Simulation summary

Crystal & Symmetry & System & observed & Method & Remark & Result \\
\hline
ordered In0.5Ga0.5As & No. 8 & +1.5% biaxial strain in the (001) plane, other dimensions held & unstrained In0.5Ga0.5As (alloy, F-43m): band gap = 0.81 eV & HISS & - & theoretical smallest direct gap 0.910 eV; energy relative to the unstrained cell 5.605 meV/atom; mean in-plane stress, positive in tension 2.311 GPa \\
ordered In0.25Ga0.75P0.5As0.5 & No. 160 & - & - & DFT (r2SCAN) & - & lowest optical phonon at the zone centre (negative if imaginary) 44.78 cm⁻¹ \\
Au5AgGa & No. 123 & - & - & DFT-LDA & doubtful & density of states within about 0.2 eV of the Fermi level 0.329 states/eV per atom \\
Rb2Mg2PBi & No. 99 & - & - & PET-MAD-S 1.6 (machine-learned potential) & - & shear modulus (Hill average) 17.23 GPa; Young's modulus (Hill average) 41.42 GPa; elastic constant C11 58.76 GPa; elastic constant C12 5.70 GPa; elastic constant C13 12.23 GPa; elastic constant C33 34.26 GPa \\
Ta5V & No. 65 & - & - & DFT (PBEsol) & without LO-TO splitting & highest zone-center phonon frequency 217 cm⁻¹ \\
ordered ScSe0.5S0.5 & No. 166 & - & - & DFT (r2SCAN) & - & volume 19.0 Å³ per atom \\
Ca4TeSeF4 & No. 65 & - & - & DFT (r2SCAN) & - & hole mass (harmonic mean over directions) 0.609 m_e; highest zone-centre vibration of the computed cell 374.4 cm⁻¹; energy of mixing from Ca2TeF2 and Ca2SeF2 in the I4/mmm structure 9.284 meV/atom \\
LaYIr4 & F-43m & - & - & mBEEF & doubtful: the average over energy may be far from the value at the Fermi level itself, and can even change the other way & density of states within about 0.2 eV of the Fermi level 0.656 states/eV per atom \\